Calculated properties

c-Si, Zn–C complex (Zn_Si–C_i), charge -1, spin 1/2, about C2v symmetry, nucleus: Si with 4 Si at 2.37 to 2.46 Å, 3.84 Å from the atom with the most spin, mean of 2 alike | HSE06 hybrid DFT (remark: a lower, rearranged state exists; the isotropic part lacks core polarization) | isotropic HFCC of ²⁹Si: 6.48 MHz | ²⁹Si anisotropic hyperfine parameter b (with A∥ = a + 2b): 0.05 MHz
3C-SiC (space group F-43m), vacancy of C next to a vacancy of Si, 3C polytype, charge -1, spin 1/2, about Cs symmetry, nucleus: Si with 4 C at 1.88 to 1.89 Å, 4.62 Å from the atom with the most spin | r²SCAN on HSE06 geometries (remark: the isotropic part lacks core polarization) | isotropic HFCC of ²⁹Si: -5.47 MHz | ²⁹Si anisotropic hyperfine parameter b (with A∥ = a + 2b): -0.95 MHz
α-quartz SiO2 (space group P3221), Tc on the Si site (Tc_Si), charge +2, spin 1/2, about C2 symmetry, nucleus: Si with 4 O at 1.60 to 1.64 Å, 4.39 Å from the atom with the most spin, mean of 2 alike | PBEsol on HSE06 geometries (remark: the isotropic part lacks core polarization) | isotropic HFCC of ²⁹Si: -0.22 MHz | ²⁹Si anisotropic hyperfine parameter b (with A∥ = a + 2b): -0.17 MHz
beta-Si3N4 (space group P63/m), Si-on-N antisite (Si_N), charge 0, spin 1/2, on the N site with 3 Si at a mean 1.73 Å, about C3h symmetry, nucleus: Si with 3 N at 1.72 to 1.73 Å and 1 Si at 2.12 Å, 2.12 Å from the atom with the most spin, mean of 3 alike | r²SCAN on HSE06 geometries (remark: this charge is never the stable one; the isotropic part lacks core polarization) | isotropic HFCC of ²⁹Si: 36.1 MHz | ²⁹Si anisotropic hyperfine parameter b (with A∥ = a + 2b): 2.21 MHz
Si2N2O (space group Cmc21), Fe on the Si site (Fe_Si), charge 0, spin 2, about C1 symmetry, nucleus: Si with 1 O at 1.61 Å and 3 N at 1.72 to 1.73 Å, 3.01 Å from the atom with the most spin | r²SCAN on HSE06 geometries (remark: the isotropic part lacks core polarization) | isotropic HFCC of ²⁹Si: -7.12 MHz | ²⁹Si anisotropic hyperfine parameter b (with A∥ = a + 2b): -0.80 MHz